rev-vdW-DF2 gives the dissociation step *CHC(C)NCCHN → *CHC(C)N + *CCHN on the (110) facet of CoSi<sub>2</sub> terminated by both Co and Si a d(N–C) at the transition state for the bond being cleaved of 1.81 Å, an imaginary frequency of the transition state (magnitude, rigid slab) of 381 cm^-1, a net Bader charge on the adsorbate in the activated complex of -4.57 e and a ZPE difference between transition state and initial state of -0.09 eV.